thermally activated ALD of Ir on the (100) face of iridium by dosing Ir(EtCp)(1,5-COD), then O₂ and finally H₂ in each cycle, doses: 10 Pa for 2 s then 100 Pa for 10 s then 100 Pa for 10 s, with 5 s purges, cod: 1,5-cyclooctadiene
functional: a mean-field microkinetic model on rev-vdW-DF2 (worse than guessing on published processes)
remark: this model missed its lab check; the model has no sink for the precursor's carbon, so any that stays limits growth; no growth of Ir, with solid C favoured; that may be false, as this functional puts deposition too far uphill
net per-cycle Ir growth at 100 °C: 0.00 atoms/nm²